Task: estimate the HSE06 hybrid DFT result for NiSnO2 in P63/mmc (remark: not the ground state).
Answer: magnetic moment 0.50 μB per atom

Q: What does DFT (PBEsol) give for Sr2GeSiN4 in I-4?
A: The volume per atom is 13.6 Å³/atom.

Q: What does HSE06 hybrid DFT give for Pb2AlTaO6 in Fm-3m (on the lattice of Ba2AlTaO6)?
A: The calculated electronic band gap is 3.79 eV.

Q: What does SCAN give for ordered Si0.5Ge0.5 in R-3m, #166?
A: The volume per atom is 21.3 Å³/atom.

Q: What does PBEsol+D4 give for ordered Cs0.5K0.5H in R3m, #160 (remark: without LO-TO splitting)?
A: The ω_max(Γ) is 766 cm^-1.

Q: What does r2SCAN meta-GGA give for MnPt2 in Immm, #71 (remark: not the ground state)?
A: The magnetic moment is 1.41 μB per atom.

Q: What does DFT (PBEsol) give for NiGaSn in F-43m, #216?
A: The θ_D^el is 300.0 K.

Q: What does HSE06 hybrid DFT give for SiTe2 in I-42d, #122 (+1.6% uniaxial strain along [001], other dimensions held)?
A: The calculated minimum vertical band gap is 2.241 eV.

Q: What does HSE06 hybrid DFT give for hexagonal Ga2S3 in P61?
A: The calculated electronic band gap is 2.94 eV.
As measured, Ga2S3 (Cc) has a band gap of 2.8 eV.

Q: What does r2SCAN meta-GGA give for InGaPSb in P3m1, #156 (+6.75% shear strain between [0001] and [1-100])?
A: The lowest zone-centre optic mode frequency (negative when imaginary) is 46.60 cm^-1.

Q: What does DFT (PBEsol) give for NaF2H in P6_3/mmc, #194?
A: The ΔE_f is -2.29 eV atom⁻¹.
In experiments on NaF2H (trigonal, R-3m), the formation enthalpy is -922 kJ/mol (298 K).

Task: estimate the DFT (PBEsol) result for HfPtZnCu in I-4m2, #119.
Answer: direction-averaged ρλ 13.76 10⁻¹⁶ Ω m², product of resistivity and electron mean free path in the ab plane 10.53 10⁻¹⁶ Ω m², ρ_0 × λ (∥ c) 35.49 10⁻¹⁶ Ω m² and Poisson's ratio (Hill) 0.438